DFT results

Q: What does HSE06 on r2SCAN geometries give for an In atom (bonded to 5 O; 2.96 Å from the defect) at interstitial H (charge -1; as a hydroxyl; nearest metals Zn at 2.4 Å, In at 2.5 Å, Zn at 2.8 Å, Zn at 2.8 Å and Zn at 2.9 Å) in amorphous ternary oxide containing indium and zinc in a mole ratio of 2 to 1 (remark: such values missed their lab check, which had only other elements; a learned potential made the glass; it may ionize in a larger cell; metals trap two of the electrons, and in HSE06 such forms are almost never as stable as charge +1; includes a lasting rearrangement of the glass)?
A: The quadrupole coupling C_Q of ¹¹⁵In is -136 MHz.

Task: estimate the HSE06 on r2SCAN geometries result for an In atom (bonded to 5 O; 3.15 Å from the defect) at interstitial H (charge +1; as a hydroxyl; nearest metals In at 2.6 Å, In at 2.8 Å, In at 2.9 Å, In at 2.9 Å and In at 3.1 Å) in amorphous ternary oxide containing indium and zinc in a mole ratio of 5 to 1 (remark: such values missed their lab check, which had only other elements; a learned potential made the glass).
Answer: quadrupole coupling C_Q of ¹¹⁵In -201 MHz